DFT results

r2SCAN on HSE06 geometries gives the (Ca_Al + Ti_Al) complex in wurtzite aluminium nitride (P6_3mc, hexagonal) (charge +1, spin 1/2, about C1 symmetry, nucleus: N with 4 Al at 1.85 to 1.90 Å, 2.77 Å from the atom with the most spin) a ¹⁴N nuclear quadrupole coupling constant of -0.11 MHz and a Voronoi spin population of the atom of 0.070 electrons.

r2SCAN on HSE06 geometries predicts that the (Ge_Ga + F_i) complex in wurtzite gallium mononitride (P6_3mc, hexagonal) (charge +1, spin 1/2, about C1 symmetry, nucleus: N with 3 Ga at 1.89 to 1.95 Å and 1 F at 2.15 Å, with the most spin) (remark: this charge is never the stable one) has a ¹⁴N nuclear quadrupole coupling constant of 3.84 MHz and a Voronoi spin population of the atom of 0.789 electrons.

r2SCAN on HSE06 geometries gives the (Si_B + H_i) complex in hexagonal boron nitride (at the measured lattice, charge +1, spin 1/2, about Cs symmetry, nucleus: N with 2 B at 1.43 to 1.44 Å and 1 Si at 1.69 Å, 1.69 Å from the atom with the most spin, mean of 2 alike) (remark: this charge is never the stable one) a ¹⁴N nuclear quadrupole coupling constant of -1.37 MHz and a Voronoi spin population of the atom of 0.053 electrons.